Simulation summary

ωB97M-V/C-PCM//B3LYP-D4 predicts that the aqueous cleavage of the Si-O bond of SiF3-OSiH3 (a cluster model of SiO2) by water (helped by H2SO4) (3 further explicit waters, etchant at 1 mol/L, its parts already together, associative path) (remark: this method missed its lab check) has a G_rel of the product complex (25 °C, reference: infinitely separated reactants) of 48.7 kJ mol⁻¹.

PBE0-D3(BJ)/SMD//B3LYP-D4 predicts that Si–C bond cleavage by aqueous NH2O⁻ in the low-k organosilicate cluster model Si(OSiH3)3-CH3 (with 3 extra explicit water molecules and 1 M etchant, via an associative route) (remark: this method missed its lab check) has a G_rel of the product complex (25 °C, reference: infinitely separated reactants) of -73.3 kJ mol⁻¹.

r2SCAN-D4/SMD//B3LYP-D4 predicts that the aqueous cleavage of the Si-O bond of SiF3-OB(OH)2 (a cluster model of borosilicate glass) by OH⁻ (3 further explicit waters, etchant at 1 mol/L, associative path) (remark: this method missed its lab check) has a G_rel of the product complex (25 °C, reference: infinitely separated reactants) of -83.0 kJ mol⁻¹.

ωB97M-V/C-PCM//B3LYP-D4 gives the aqueous cleavage of the Si-O bond of Si(OH)2-O in the ring Si(OH)2O(Si(OH)2O)3 (a cluster model of SiO2) by HF with H3O⁺ (3 more waters included explicitly, 1 mol dm⁻³ etchant with its components already associated, proceeds associatively) (remark: this method missed its lab check) a G_rel of the product complex (25 °C, reference: infinitely separated reactants) of -7.1 kJ mol⁻¹.

ωB97M-V/SMD//B3LYP-D4 predicts that the cleavage of the Ga–N bond by aqueous HF2⁻ in the Ga(OH)2(H2O)-NHGa(OH)2(H2O) cluster model of GaN (with 3 extra explicit water molecules and 1 M etchant, route where the new group first attaches to the metal) (remark: this method missed its lab check; includes the metal's uptake of water; the metal may hold too few waters; forms with a further bridge, which can be much lower, were left out) has a G_rel of the product complex (25 °C, reference: infinitely separated reactants) of -37.5 kJ mol⁻¹.

r2SCAN-D4/SMD//B3LYP-D4 gives the breaking of the silicon-silicon bond in Si(OH)3-SiH3 (a molecular model of silicon) by the F⁻ ion in water (with 4 extra explicit water molecules and 1 M etchant, via an associative route) (remark: this method missed its lab check) a G_rel of the product complex (25 °C, reference: infinitely separated reactants) of -95.7 kJ mol⁻¹.

r2SCAN-D4/SMD//B3LYP-D4 predicts that the aqueous cleavage of the Si-N bond of Si(NHSiH3)(OSiH3)(OH)-NHSiH3 (a cluster model of silicon oxynitride) by acid hydrolysis with H3O⁺ (3 further explicit waters, etchant at 1 mol/L, associative path) (remark: this method missed its lab check) has a G_rel of the product complex (25 °C, reference: infinitely separated reactants) of -28.7 kJ mol⁻¹.

PBE0-D3(BJ)/SMD//B3LYP-D4 predicts that the aqueous cleavage of the Si-O bond of Si(OH)F2-OSi(OH)3 (a cluster model of SiO2) by F⁻ (3 further explicit waters, etchant at 1 mol/L, associative path) (remark: this method missed its lab check) has a G_rel of the product complex (25 °C, reference: infinitely separated reactants) of -16.4 kJ mol⁻¹.

ωB97M-V/C-PCM//B3LYP-D4 predicts that the aqueous oxidation of the Si-Si bond of SiH2-SiH2 in the ring SiH2(SiH2)3 (a cluster model of amorphous silicon) by HO2⁻ (3 additional explicit water molecules, 1 M etchant, stepwise oxidation) (remark: this method missed its lab check) has a G_rel of the product complex (25 °C, reference: infinitely separated reactants) of -543.9 kJ mol⁻¹.

ωB97M-V/C-PCM//B3LYP-D4 gives the aqueous scission of the tantalum–oxygen bond in TaO(OH)2-OTaO(OH)2 (a molecular model for Ta2O5) by HF in the presence of H3O⁺ (microsolvated by 3 additional H2O, c(preassociated etchant) = 1 mol/L, entering ligand first adds to the metal center) (remark: this method missed its lab check; includes the metal's uptake of water; the metal may hold too few waters; forms with a further bridge, which can be much lower, were left out) a G_rel of the product complex (25 °C, reference: infinitely separated reactants) of -127.2 kJ mol⁻¹.

r2SCAN-D4/SMD//B3LYP-D4 predicts that the cleavage of the Si–O bond by aqueous HF2⁻ in the Si(OSiH3)2F-OSiH3 cluster model of SiO2 (with 3 extra explicit water molecules and 1 M etchant, via an associative route) (remark: this method missed its lab check) has a G_rel of the product complex (25 °C, reference: infinitely separated reactants) of 1.3 kJ mol⁻¹.

ωB97M-V/SMD//B3LYP-D4 gives the aqueous cleavage of the Si-O bond of Si(OH)3-OAl(OH)3⁻ (a cluster model of a silicate of Al) by HF2⁻ (with 3 extra explicit water molecules and 1 M etchant, via an associative route) (remark: this method missed its lab check; continuum solvation is poor at so high a charge; includes the metal's uptake of water; the metal may hold too few waters; forms with a further bridge, which can be much lower, were left out) a G_rel of the product complex (25 °C, reference: infinitely separated reactants) of 18.7 kJ mol⁻¹.

ωB97M-V/SMD//B3LYP-D4 predicts that the cleavage of the Ge–Si bond by aqueous OH⁻ in the GeH(SiH3)(OH)-SiH3 cluster model of SiGe (with 3 extra explicit water molecules and 1 M etchant, via an associative route) (remark: this method missed its lab check) has a G_rel of the product complex (25 °C, reference: infinitely separated reactants) of -7.3 kJ mol⁻¹.

ωB97M-V/SMD//B3LYP-D4 predicts that the cleavage of the W–O bond by H2SO4 in water for the WO2(OH)-OWO2OH cluster model of WO3 (microsolvated by 3 additional H2O, c(preassociated etchant) = 1 mol/L, entering ligand first adds to the metal center) (remark: this method missed its lab check; includes the metal's uptake of water; the metal may hold too few waters; forms with a further bridge, which can be much lower, were left out) has a G_rel of the product complex (25 °C, reference: infinitely separated reactants) of 11.2 kJ mol⁻¹.

ωB97M-V/C-PCM//B3LYP-D4 gives the aqueous-phase water attack that cleaves the Si-C bond of a low-k carbon-doped oxide model (the SiF3-CH3 cluster) (associative reaction in pure water with 2 more waters included explicitly) (remark: this method missed its lab check) a G_rel of the product complex (25 °C, reference: infinitely separated reactants) of -63.8 kJ mol⁻¹.

LC-ωPBE-D3(BJ)/SMD//B3LYP-D4 predicts that the aqueous cleavage of the Si-N bond of Si(NHSiH3)2F-NHSiH3 (a cluster model of silicon nitride) by water (helped by NH3) (3 further explicit waters, etchant at 1 mol/L, associative path) (remark: this method missed its lab check) has a G_rel of the product complex (25 °C, reference: infinitely separated reactants) of -5.2 kJ mol⁻¹.